Calculated properties

According to DFT-PBE, TiZrHf2N4 in Cm (under biaxial strain of -3% in the (010) plane) has a volume per atom of 10.8 Å3/atom.
At the PW91 level, CdCaAsCl in P-6m2 shows a volume per atom of 29.3 Å3/atom.
At the PET-OMat-S (machine-learned potential) level, InGaNSb in P3m1 (-1% biaxial strain in the (0001) plane) shows a volume per atom of 22.1 Å3/atom.
At the PBE+D3(BJ) level, BiSb3Te6 in R3m (uniaxial strain ε = -2.4% along [1-100]) shows a volume per atom of 31.7 Å3/atom.